First-principles data

Q: What does rev-vdW-DF2 give for IrF6 adsorbed on Ir(211) with an H precoverage of 5.5 nm⁻² (surface cell area 1.09 nm²)?
A: The minimum bond length from adsorbed-species fluorine to surface iridium is 2.16 Å and the longest Ir–F bond in the adsorbed species is 2.00 Å.